Compound, Space group, System, Theory, out-of-plane strain normal to (110) [%]
LiBeAs, P4/nmm, +0.75% biaxial strain in the (110) plane, DFT-PBE, -0.732
MgIn, No. 123, (110) plane strained biaxially by -1%, DFT-PBE, 0.877
Co3Ni2Si10, No. 139, (110) plane strained biaxially by -2.4%, DFT-PBE, 3.061
Mn2GaAlGe2, No. 99, (110) plane strained biaxially by -1.6%, DFT-PBEsol, 1.221
Hf3NbO8, No. 115, (110) plane strained biaxially by +0.8%, DFT-r2SCAN, -0.392
BaSrHf2O6, No. 123, (110) plane strained biaxially by -1.6%, DFT-PBEsol, 0.737
TiCrN2, No. 123, (110) plane strained biaxially by +2.4%, DFT-PBEsol, -0.979
ZrNb2CN2, No. 139, (110) plane strained biaxially by +1.5%, DFT-PBEsol, -0.583